Simulation summary

- low-density amorphous InGaZnO₄ (5.24 g/cm³), In atom (bonded to 5 O at 2.02 to 2.36 Å), undefected host, quenched structure no. 4: LAK on r²SCAN geometries (remark: such values missed their lab check, which had only other elements; a learned potential made the glass) quadrupole coupling constant C_Q of ¹¹⁵In 144 MHz
- clean (10-10)-oriented AlN surface, O atom (in O2; bonded to O, and to Al of the surface; one of 2 alike) of reacted H2O2 (split into O2 (on Al) and 2 × H (on N)), coverage 1.08 × 10¹⁴ cm⁻²: r²SCAN on r²SCAN+rVV10 geometries (remark: other products may be lower; less sure, as electrons probably drifted into a level that the hole pulls down) Q_Bader of O (final state, incl. core-hole charge) -0.42 e, adsorbate's uptake of Bader electrons in response to core ionisation (overstates the charge transfer) 0.29
- Ni(NO)(ads) → Ni(ads) + NO(ads) on NiSi(111) with mixed Ni/Si termination: harmonic transition-state theory on optB88-vdW//rev-vdW-DF2 (remark: the same calculation in rev-vdW-DF2 missed its lab check on barriers; the surface itself rearranges) log₁₀ of the forward rate constant k_f (s⁻¹) at 200 °C 5.2, log₁₀ of the forward rate constant k_f (s⁻¹) at 300 °C 6.3, log₁₀ of the forward rate constant k_f (s⁻¹) at 400 °C 7.0, base-10 logarithm of the per-site reverse rate constant in s⁻¹ at 300 °C and unit coverages 0.8
- a-MoO₃ surface (4.1 OH nm⁻²) representing the native oxide of molybdenum, H2O adsorbed on a full inhibitor layer of (dimethylamino)trimethylsilane (bound by SiMe3(NMe2) + H* → SiC3H9* + C2H7N; 2.7 per nm²), 1.46 nm² supercell: transition-state theory on optB88-vdW//r²SCAN+rVV10 (remark: r2SCAN+rVV10 missed its lab check on layers' densities and losses; one patch of a glass that a learned potential made) activation energy for molecular desorption from the Arrhenius equation at 250 °C 0.30 eV, log10[k_des,mol (s⁻¹)] at 150 °C 12.1, log10[k_des,mol (s⁻¹)] at 250 °C 12.8